Computed values

With HSE06, we obtain for SnTiSiGeO7 [#1] (with the lattice vectors of SnHfSiGeO7) a calculated direct band gap of 2.899 eV.